{"formula": "SnSiO₄", "sg": "P-42₁m", "case": "(100)-oriented surface, film thickness 8.9 Å", "xc": "DFT-PBEsol", "E_vac − E_VBM [eV]": 7.61}
{"formula": "W₂Se₃S", "sg": "Cm", "case": "atomically thin sheet, 1-layer", "xc": "PBE+D3(BJ)", "E_vac − E_VBM [eV]": 5.17}
{"formula": "TiHfO₄", "sg": "C2/m", "case": "(001)-oriented surface, film thickness 6.5 Å", "xc": "DFT-PBE", "E_vac − E_VBM [eV]": 8.57}
{"formula": "Zn₃SeTe₂", "sg": "P3m1", "case": "(11-20)-oriented surface, film thickness 6.4 Å", "xc": "RPBE+D3", "E_vac − E_VBM [eV]": 5.28}